First-principles data

* free-standing (101) slab of tetragonal (P42/nmc) HfO2 with 6 cation layers, 3.6 × 3.6 × 5.2 Å cell setting, adsorbate-free, 1 Hf-site Ba dopant(s) and 1 vacant O site(s) per 45 Å² cell, dopants at mid-thickness: r2SCAN+rVV10 (remark: not checked against measurements; includes the doped film's leaving its phase) mean effective coordination number of Ba 8.0, mean bond length of Ba 2.580 Å, mean Bader charge of Ba 1.54 e, shortest distance from Ba to O vacancy 4.13 Å, mean change in the bond vectors far from the dopants 0.54 Å